r2SCAN+rVV10 predicts that NiBa2 (space group P63mc) has an electric field gradient V_zz at Ni of -0.20 ×10²¹ V/m², an EFG asymmetry (Ni) of 0.00, a magnitude of e²qQ/h at the Ni site of 0.790 MHz and a highest ν_NQR(Ni) of 0.395 MHz.
r²SCAN gives B20 CoGe (space group P213) a formation enthalpy of -0.02 eV per atom.
r²SCAN gives Sc4Pt2Ga5 (space group P2/m) a wavelength of the reflectance dip of 420 nm and a reflectance at the dip of 47 %.
r²SCAN predicts that Al8Mn4Er (space group I4/mmm) has a nearest-neighbour Mn–Mn distance of 2.54 Å, a d_NN(Mn–Al) of 2.57 Å and a d_NN(Er–Al) of 3.03 Å.
r2SCAN+rVV10 gives RbAuI2 (space group R-3m) an electron density-of-states effective mass of 0.58 m_0, an effective DOS N_c (T = 300 K) of 1.1e+19 cm^-3, a CB1–CB2 separation of 2.02 eV, a hole mass of 1.9 m_0, a valence band DOS mass of 3.8 m_0 and a valence band effective density of states N_v at 300 K of 1.9e+20 cm^-3.
r²SCAN gives PtPd2Sr8 (space group C2/m) (remark: metallic, and in good metals electrons carry most of the heat) a Pugh's ratio B/G of 2.09, a longitudinal sound velocity of 3.03 km s⁻¹, a transverse wave speed c_T of 1.64 km s⁻¹, an average sound velocity of 1.83 km s⁻¹, a Debye temperature of 159 K and a minimum lattice thermal conductivity κ_min of 0.30 W/m-K.
r²SCAN predicts that SnPtY (space group Pnma) has a B_0 of 119 GPa.
r²SCAN gives SrCaCuO3 (space group Imm2) a d_NN(Cu–O) of 1.92 Å, a d_NN(Ca–O) of 2.39 Å and a d_NN(Sr–O) of 2.42 Å.